Calculated properties

compound, case, theory, remark, E_ads before reaction (negative = bound) [eV], reaction energy from the separated reactants to the product [eV]
adsorbate-free zinc-blende ZnS(110) surface, "etch step CH3Cl(g) → CH3 (on 1 S) + Cl (on 1 Zn) (CH3Cl breaking its C-Cl bond), surface unit cell of 1.22 nm²", r²SCAN+rVV10, not checked against measurements, -0.59, -0.60